Ti8C2N5 (Immm), element: N, hole: whole by r2SCAN, with a whole hole -> N K-edge E0 (first inflection, FCH) 397.1 eV, energy of the first absorption maximum at the nitrogen K edge in the full-core-hole (FCH) approximation 399.5 eV, cross-section σ at the first nitrogen K-edge NEXAFS peak with a full 1s hole 1.761 Mb, photon energy of the most intense N 1s NEXAFS resonance with a full core hole 399.5 eV